Calculated properties

DFT (r2SCAN) gives the (11$\bar{2}$0) surface of ZrNb$_{3}$C$_{4}$ [R$\bar{3}$m] (thickness t = 4.8 Å) a density of states within about 0.2 eV of the Fermi energy of 0.493 states/eV per atom.
B3LYP gives WSeTe [R3m] a calculated band gap of 1.61 eV.
DFT-PBE predicts that CaZrO3 [P3m1] (remark: doubtful) has a harmonic average of the effective mass of holes over crystal directions of 2.071 m_e.
DFT (r2SCAN) gives W$_{2}$MoGe$_{2}$Si$_{4}$ [Fmm2] an enthalpy of formation of -0.20 eV/atom.
DFT (LDA) gives As-site P (PAs) in rock salt YAs [Fm$\bar{3}$m] (substitution level 1/16) a density of states within about 0.4 eV of the Fermi energy of 0.115 states/eV per atom.
DFT-PBE gives the (010) surface of PtNiSn$_{2}$ [Pnnm] (thickness t = 14.2 Å) a mean nearest-neighbour (NN) spacing of 2.634 Å, a slab thickness between the outermost nuclei of 12.51 Å and a shortest interatomic distance d$_{min}$ of 2.613 Å.
DFT-PBEsol predicts that Al$_{4}$InAs$_{3}$Sb$_{2}$ [Cm] has a calculated band gap of 0.93 eV.
DFT (LDA) gives Se-site Sb (SbSe) (site 1 of 2) in KNaLi$_{2}$Se$_{2}$ [P4mm] (substitution level 1/8) (remark: doubtful) a total magnetic moment per cell of 0.332 μ_B and a maximum local spin moment of 0.083 μ_B.
PBE+SOC gives the (100) surface of NbSiAs [P4/nmm] (thickness t = 8.8 Å) a work function Φ of 4.49 eV.
PBE+D3(BJ) gives the (11$\bar{2}$0) surface of GePbCSn [R3m] (thickness t = 8.1 Å) an ionisation energy of 4.32 eV.
HSE03 gives the (11-20) surface of Cd2HgZn2S5 [R3m] (4.0 Å film) a calculated band gap of 2.87 eV.
DFT-PBEsol predicts that the (11$\bar{2}$0) surface of Al$_{3}$As$_{2}$Sb [P3m1] (thickness t = 6.2 Å) has a surface energy σ of 0.73 J/m².